* CsCl-type RhIn [Pm-3m], elements: metals: DFT (r2SCAN) lowest antisite pair formation energy 3.42 eV
* orthorhombic AgMnVO4 [Pnma, orthorhombic]: r2SCAN+rVV10 magnetic moment per atom 0.00 μB per atom
* triclinic In4Sn3O12 [P-1, triclinic]: r2SCAN+rVV10 E_f -1.90 eV/atom
* BiAsSe3 [R3m]: r2SCAN+D4 volume per atom 26.1 A^3/atom